CaV2O6 (P-31m, trigonal) was studied in DFT-HSE06, where its calculated least direct gap equals 3.22 eV and its calculated band gap with spin-orbit coupling equals 3.09 eV.
MgCr3(SO4)6 (R3) was studied in DFT-HSE06, where its calculated least direct gap equals 1.10 eV.
Within DFT-HSE06, TlPbAsF6 (P3, trigonal) is found to have a calculated least direct gap of 4.78 eV, a calculated band gap with spin-orbit coupling of 4.58 eV and a calculated least direct gap with spin-orbit coupling of 4.58 eV.
K2LiHoCl6 (P21/c) was studied in DFT-HSE06 (remark: 4f levels left out), where its calculated least direct gap equals 6.88 eV.
Within DFT-HSE06, Rb2IrBr4F2 (I4/mmm, tetragonal) is found to have a calculated least direct gap of 1.77 eV.
NaLaTc2O8 (I-4, tetragonal) was studied in DFT-r2SCAN, where its calculated least direct gap equals 0.37 eV.
BaSr2In2As4 (C2/m, monoclinic) was studied in DFT-HSE06, where its calculated least direct gap equals 0.56 eV and its calculated band gap with spin-orbit coupling equals 0.42 eV.
NaCaYH6 (P-6, hexagonal) was studied in DFT-r2SCAN, where its calculated least direct gap equals 4.06 eV.
Within DFT-HSE06, BaSrYWO6 (P2, monoclinic) is found to have a calculated least direct gap of 1.03 eV.
Within DFT-HSE06, BaCo2V2O8 (I41/acd, tetragonal) is found to have a calculated least direct gap of 3.81 eV.
GaPBr (R-3m, rhombohedral) was studied in DFT-HSE06, where its calculated least direct gap equals 1.52 eV and its calculated band gap with spin-orbit coupling equals 1.43 eV.
BaPuO4(OH)·H2O (P-1, triclinic) was studied in DFT-HSE06, where its calculated least direct gap equals 3.60 eV.
CsAgOsCl6 (C2, monoclinic) was studied in DFT-HSE06, where its calculated least direct gap equals 1.58 eV.
K2PbCu(NO2)6 (Fmmm, orthorhombic) was studied in DFT-HSE06, where its calculated least direct gap equals 2.30 eV and its calculated band gap with spin-orbit coupling equals 2.13 eV.
ethanol (C2H6O) (Pc, monoclinic) was studied in DFT-HSE06, where its calculated least direct gap equals 7.77 eV and its calculated band gap with spin-orbit coupling equals 7.73 eV.
ZnMnTeSe (R3m) was studied in DFT-HSE06, where its calculated least direct gap equals 2.65 eV and its calculated band gap with spin-orbit coupling equals 2.42 eV.
tetragonal CaCl2 was studied in DFT-HSE06, where its calculated least direct gap equals 6.92 eV and its calculated band gap with spin-orbit coupling equals 6.92 eV. When CaCl2 (Pnnm) is measured, the band gap is 10.5 eV (single crystal, XPS and quantum yield).
NaSCN·2H2O (P-1) was studied in DFT-HSE06, where its calculated least direct gap equals 5.80 eV and its calculated band gap with spin-orbit coupling equals 5.64 eV.
Within DFT-HSE06, ZnAs2O4 (P21/c) is found to have a calculated least direct gap of 5.00 eV and a calculated band gap with spin-orbit coupling of 4.83 eV.
Within DFT-HSE06, CsLaZnSe3 (Cmcm, orthorhombic) is found to have a calculated least direct gap of 3.07 eV and a calculated band gap with spin-orbit coupling of 2.98 eV.
TbDyS2Cl2 (Pmm2, orthorhombic) was studied in DFT-HSE06 (remark: 4f levels left out), where its calculated least direct gap equals 3.77 eV.
Within DFT-HSE06, RbNaMnCl6 (P312, trigonal) is found to have a calculated least direct gap of 2.47 eV.
Tl2SrUSe4 (P2/m, monoclinic) was studied in DFT-HSE06, where its calculated least direct gap equals 2.06 eV.
SnWO4 (P2/c, monoclinic) was studied in DFT-HSE06, where its calculated least direct gap equals 3.16 eV, its calculated band gap with spin-orbit coupling equals 3.00 eV and its calculated least direct gap with spin-orbit coupling equals 3.10 eV. When SnWO4 (β, P213) is measured, the optical gap is 2.91 eV (powder, microcubes). When SnWO4 (β, cubic, P213) is measured, the band gap is 2.6 eV.